Simulation summary

Ca2Mg4Zn in R-3m, #166 by DFT (LDA) => density of states within about 0.2 eV of the Fermi level 0.502 states/eV per atom
Au4Cu3 in I4/mmm by DFT (r2SCAN) => density of states within about 0.2 eV of the Fermi level 0.280 states/eV per atom
RhPt8Al2(100) surface in C2/m, #12, 13.3 Å slab by HSE12s => density of states within about 0.2 eV of the Fermi level 0.604 states/eV per atom
β-TiCu4(001) surface, 12.8 Å slab by DFT (r2SCAN) => density of states within about 0.2 eV of the Fermi level 0.561 states/eV per atom
Nb4V2C3, (10-10)-oriented slab, approximately 9 Å in thickness, {11-20}-oriented with respect to the parent hexagonal axes by DFT-PBEsol => density of states within about 0.2 eV of the Fermi level 0.690 states/eV per atom
Nb3W2Mo in P4mm, (110) surface, 6.8 Å film by HSE12+SOC => density of states within about 0.2 eV of the Fermi level 0.778 states/eV per atom
MgHfCuZn in F-43m, #216 by HISS => density of states within about 0.2 eV of the Fermi level 0.302 states/eV per atom, mean Fermi velocity 8.453 10⁵ m/s
V3Mo2Ru(010) surface in Cmmm, #65, 19.2 Å slab by SG4 => density of states within about 0.2 eV of the Fermi level 0.725 states/eV per atom
Y4ZnGa3(010) surface in Imm2, #44, 10.7 Å slab by DFT (LDA) => density of states within about 0.2 eV of the Fermi level 1.121 states/eV per atom
Heusler HfNi2Al(110) surface in Fm-3m, #225, 6.4 Å slab by hybrid DFT (HSE06) => density of states within about 0.2 eV of the Fermi level 0.359 states/eV per atom
Ag8Cu(0001) surface in P-31m, #162, 20.8 Å slab by hybrid DFT (HSE06) => density of states within about 0.2 eV of the Fermi level 0.238 states/eV per atom
Y3NbRu4(110) surface in P4/mmm, #123, 4.6 Å slab by hybrid DFT (HSE06) => density of states within about 0.2 eV of the Fermi level 0.333 states/eV per atom
GdGa2(11-20) surface in P6/mmm, #191, 6.3 Å slab by HSE12s => density of states within about 0.2 eV of the Fermi level 0.664 states/eV per atom, spin polarisation near the Fermi level 17.51 %, largest spin moment on one atom 7.273 μB
Sc2HfPd3Ge3(110) surface in Amm2, #38, 5.5 Å slab by DFT (r2SCAN) => density of states within about 0.2 eV of the Fermi level 0.637 states/eV per atom
1T-HfTe2 in P-3m1, #164, free-standing 2D crystal, thickness 1 layer by DFT (r2SCAN) => density of states within about 0.2 eV of the Fermi level 0.186 states/eV per atom
TaTi2SiC4(11-20) surface in P3m1, #156, 4.9 Å slab by r²SCAN+D3(BJ) => density of states within about 0.2 eV of the Fermi level 0.175 states/eV per atom
Ta3W2Mo3 in Immm by DFT-PBEsol => density of states within about 0.2 eV of the Fermi level 0.450 states/eV per atom
Ni3Al(100) surface in Pmmn, #59, 8.1 Å slab by MS-PBEl => density of states within about 0.2 eV of the Fermi level 1.357 states/eV per atom
Hf2TlC MAX phase by DFT (r2SCAN) => density of states within about 0.2 eV of the Fermi level 0.246 states/eV per atom
V3PtN in C2/m, (100) surface, 13.2 Å film by r²SCAN+SOC => density of states within about 0.2 eV of the Fermi level 0.816 states/eV per atom
NiCuSn2(10-10) surface in P-3m1, #164, 13.9 Å slab by hybrid DFT (HSE06) => density of states within about 0.2 eV of the Fermi level 0.347 states/eV per atom
Ti2NbMoC4(11-20) surface in R-3m, #166, 4.6 Å slab by hybrid DFT (HSE06) => density of states within about 0.2 eV of the Fermi level 0.288 states/eV per atom
Mn3Sb, (111)-oriented slab, t ≈ 9 Å, outermost Mn atoms replaced with Fe by DFT (r2SCAN) => density of states within about 0.2 eV of the Fermi level 0.976 states/eV per atom, spin polarisation near the Fermi level -29.85 %, largest spin moment on one atom 2.640 μB
Ta2Se in P4/nmm, #129, free-standing 2D crystal, thickness 1 layer by rVV10 => density of states within about 0.2 eV of the Fermi level 0.764 states/eV per atom
tetragonal Heusler Rh2CoSb(100) surface, 3.9 Å slab by DFT (r2SCAN) => density of states within about 0.2 eV of the Fermi level 0.861 states/eV per atom, spin polarisation near the Fermi level -21.33 %, largest spin moment on one atom 2.201 μB
AuSnBi2(100) surface in Pmmn, #59, 3.9 Å slab by optB88-vdW (remark: doubtful) => density of states within about 0.2 eV of the Fermi level 0.518 states/eV per atom
Sr2GeAsSb in P-1, (010) surface, 14.0 Å film by DFT-PBEsol => density of states within about 0.2 eV of the Fermi level 0.144 states/eV per atom
Au3Cu2Ge in P4/mmm by DFT-PBEsol => density of states within about 0.2 eV of the Fermi level 0.324 states/eV per atom
In2AlTe4(101) surface in I-42m, #121, 17.0 Å slab by hybrid DFT (HSE06) => density of states within about 0.2 eV of the Fermi level 0.251 states/eV per atom
Sc2RuBi in P4/mmm, (110) surface, 9.2 Å film by EV93 (remark: doubtful) => density of states within about 0.2 eV of the Fermi level 0.781 states/eV per atom
ordered Ba0.75Ca0.25 in P4/mmm, #123 by DFT (r2SCAN) => density of states within about 0.2 eV of the Fermi level 1.446 states/eV per atom
ScGe, (001)-oriented slab, approximately 10 Å thick by DFT (r2SCAN) => density of states within about 0.2 eV of the Fermi level 0.718 states/eV per atom